| formula | case | method | remark | E_seg relative to a substitutional site in bulk CuAl₂ (negative if bound) [eV] |
|---|---|---|---|---|
| Ta on the Al site at the (112)[11̄0] symmetric tilt grain boundary in θ-CuAl₂ | solute on the Al site 1.1 Å away from the interface plane, boundary area of 0.83 nm² per solute atom | r2SCAN meta-GGA | not checked against measurements | -0.36 |
| Cl substituting for Al at the coincidence interface of Al-terminated θ-CuAl2(001) with Ta-terminated WC-type TaN(0001) | substituting for Al 3.2 Å from the interface plane, one solute atom per 1.08 nm², matched at 3:15 surface cells, rotated by 15°, TaN strained by 0.1% and -3.7% | r2SCAN meta-GGA | not checked against measurements; an idealized interface, with no sites tried inside the TaN; the solute relaxes over 1 Å off that site | -1.53 |